AuAs<sub>2</sub>F<sub>12</sub> (space group P-1, no. 2) by rVV10 -> density of electronic states g(E) within roughly 0.4 eV on either side of the Fermi level 0.180 states/eV per atom
BSe (boron monoselenide) (space group P-3m1, no. 164), isolated sheet, 2 layers by r2SCAN+D4 -> cleavage energy E<sub>cl</sub> 0.22 J m-2
HfSn<sub>3</sub>S<sub>6</sub>Se<sub>2</sub> (space group Pm, no. 6), neutral Sn vacancy (next to 2 S and 4 Se), 24-atom cell, from the pure elements by r2SCAN+D3(BJ) (remark: doubtful) -> formation energy 4.10 eV
bismuth selenide Bi<sub>3</sub>Se<sub>4</sub> (space group R-3m, no. 166) by optPBE-vdW -> density of electronic states g(E) within roughly 0.4 eV on either side of the Fermi level 0.386 states/eV per atom